Calculated properties

## InAg3 (I4/mmm), (100) surface, 4.2 Å film
optB88-vdW results
surface energy σ: 0.95 J m-2